Mg2V2O7 (C2/m) | r²SCAN+U | modulus of rigidity 46 GPa | modulus of elasticity in tension 121 GPa
HfTi5Bi2 (P4/mmm) | DFT (r2SCAN) | modulus of rigidity 59 GPa | modulus of elasticity in tension 149 GPa